Calculated properties

At the r²SCAN level, In3AlP3Sb (space group Pmm2) shows a lowest optical phonon at the zone centre (negative if imaginary) of 62.68 cm⁻¹.
According to SevenNet-l3i5 (machine-learned potential), Ca2ZnNi2 (space group Immm) (-0.8% biaxial strain in the (100) plane) has a lowest optical phonon at the zone centre (negative if imaginary) of 102.3 cm⁻¹.
According to GGA-PBEsol, Zr8Pt2AgAu (space group #139) (biaxially strained by -2.4% in the (100) plane, cell otherwise fixed) has a lowest optical phonon at the zone centre (negative if imaginary) of 38.98 cm⁻¹.
At the r²SCAN level, AgBiOTe (space group #129) (under +2.25% shear between [001] and [110]) (remark: doubtful: the cell may not be fully relaxed) shows a lowest optical phonon at the zone centre (negative if imaginary) of 17.48 cm⁻¹.
According to PET-OMat-S (machine-learned potential), Hf2TlN (space group P63/mmc) has a lowest optical phonon at the zone centre (negative if imaginary) of 42.93 cm⁻¹.
At the PET-OMat-S (machine-learned potential) level, Ta2MoCo (space group #123) shows a lowest optical phonon at the zone centre (negative if imaginary) of 82.32 cm⁻¹.
According to r2SCAN+rVV10, h-boron nitride (space group #194) (uniaxially strained by +1% along [11-20], zero transverse strain) has a lowest optical phonon at the zone centre (negative if imaginary) of 53.89 cm⁻¹.
At the r²SCAN level, Al7As2Sb5 (space group #160) shows a lowest optical phonon at the zone centre (negative if imaginary) of 33.03 cm⁻¹, a mean lattice thermal conductivity at 300 K of 34.53 W/(m K), a lattice thermal conductivity across the c axis at 300 K of 37.84 W/(m K), a lattice thermal conductivity along the c axis at 300 K of 27.91 W/(m K) and a mean lattice thermal conductivity at 300 K with a single isotope of each element of 35.41 W/(m K).
According to GGA-PBEsol, ScGaAl2N4 (space group #65) (uniaxially strained by -0.75% along [100]) has a lowest optical phonon at the zone centre (negative if imaginary) of 184.2 cm⁻¹.
At the LDA level, In2SnF4 (space group #139) (in the In2PbF4 lattice) shows a lowest optical phonon at the zone centre (negative if imaginary) of 56.30 cm⁻¹.
According to rev-vdW-DF2, PSeBr (space group #160) has a lowest optical phonon at the zone centre (negative if imaginary) of 100.0 cm⁻¹.
According to r²SCAN, beta-beryllium monoxide (-1.2% (100) biaxial strain) has a lowest optical phonon at the zone centre (negative if imaginary) of 186.1 cm⁻¹, a mean lattice thermal conductivity at 300 K of 212.1 W/(m K), a lattice thermal conductivity across the c axis at 300 K of 165.0 W/(m K), a lattice thermal conductivity along the c axis at 300 K of 306.3 W/(m K) and a mean lattice thermal conductivity at 300 K with a single isotope of each element of 214.1 W/(m K). As measured, unstrained BeO (P63mc) has a thermal conductivity of 260 W/(m K) (ceramic, 293 K) and a thermal conductivity of 209 W/(m K) (311 K). As measured, unstrained BeO (bromellite, P63mc) has a thermal conductivity of 370 W/(m K) (in the basal plane).
According to PET-MAD-S 1.6 (machine-learned potential), Ga3Al2P2Bi3 (space group #160) (remark: metallic, and in good metals electrons carry most of the heat; the lattice part leaves out scattering by electrons, so may be too high) has a lowest optical phonon at the zone centre (negative if imaginary) of 29.28 cm⁻¹, a mean lattice thermal conductivity at 300 K of 7.750 W/(m K), a lattice thermal conductivity across the c axis at 300 K of 9.108 W/(m K) and a mean lattice thermal conductivity at 300 K with a single isotope of each element of 7.781 W/(m K).
According to GGA-PBEsol, SiC (carborundum) (space group #156) (-1.5% (11-20) biaxial strain) has a lowest optical phonon at the zone centre (negative if imaginary) of 161.9 cm⁻¹.
According to PET-MAD-S 1.6 (machine-learned potential), CdHg4Te5 (space group #160) has a lowest optical phonon at the zone centre (negative if imaginary) of 10.70 cm⁻¹, a mean lattice thermal conductivity at 300 K of 1.125 W/(m K), a lattice thermal conductivity across the c axis at 300 K of 1.132 W/(m K) and a mean lattice thermal conductivity at 300 K with a single isotope of each element of 1.129 W/(m K).
According to PET-MAD-S 1.6 (machine-learned potential), La2RhZnC (space group P4/mmm) has a lowest optical phonon at the zone centre (negative if imaginary) of 29.00 cm⁻¹.